DFT results

r²SCAN+rVV10 predicts that Sn$_2$SeS$_3$ (Cm) (temp. 300 K) has a κ$_L$ ∥ a (within one 100 nm grain) of 2.1 W m⁻¹ K⁻¹, an intragranular κ$_{lat}$ along the b axis (grain size 100 nm) of 6.9 W m⁻¹ K⁻¹ and a grain-interior phonon thermal conductivity parallel to c at 100 nm grain size of 6.6 W m⁻¹ K⁻¹.

r²SCAN gives Zn$_2$SnSiN$_4$ (I$\bar{4}$) (temp. 300 K) a κ$_L$ ∥ a (within one 100 nm grain) of 13 W m⁻¹ K⁻¹, an intragranular κ$_{lat}$ along the b axis (grain size 100 nm) of 13 W m⁻¹ K⁻¹ and a grain-interior phonon thermal conductivity parallel to c at 100 nm grain size of 12 W m⁻¹ K⁻¹.

r²SCAN gives Nb$_2$FePtSn$_2$ (I$\bar{4}$2d) (temp. 300 K) a κ$_L$ ∥ a (within one 100 nm grain) of 5.5 W m⁻¹ K⁻¹, an intragranular κ$_{lat}$ along the b axis (grain size 100 nm) of 5.5 W m⁻¹ K⁻¹ and a grain-interior phonon thermal conductivity parallel to c at 100 nm grain size of 5.0 W m⁻¹ K⁻¹.

r²SCAN+U predicts that Ca$_2$FeNbO$_6$ (P2$_1$/c) (temp. 300 K) has a κ$_L$ ∥ a (within one 100 nm grain) of 4.0 W m⁻¹ K⁻¹, an intragranular κ$_{lat}$ along the b axis (grain size 100 nm) of 3.7 W m⁻¹ K⁻¹ and a grain-interior phonon thermal conductivity parallel to c at 100 nm grain size of 4.0 W m⁻¹ K⁻¹.